{"compound": "amorphous indium-gallium oxide (1:5 In:Ga)", "system": "O atom (neighbours Ga at 1.83 Å (which has 4 O), Ga at 1.90 Å (5 O), In at 2.11 Å (6 O)), defect-free, quenched sample 5, 1 eV broadening, energy scale calibrated to ZnO's measured peak", "method": "r2SCAN with a full core hole", "remark": "such values missed their lab check; a learned potential made the glass", "photon energy at which the O K-edge absorption cross section first reaches 0.25 Mb [eV]": 532.45, "center of mass of the O K-edge XAS spectrum between 528 and 548 eV [eV]": 539.04, "energy position of peak 1 of 4 in the O K-edge X-ray absorption near-edge structure [eV]": 533.8, "O K-edge absorption peak energy (2nd of 4 peaks) [eV]": 537.9, "energy position of peak 3 of 4 in the O K-edge absorption spectrum [eV]": 539.3, "energy position of peak 4 of 4 in the O K-edge X-ray absorption near-edge structure [eV]": 545.1}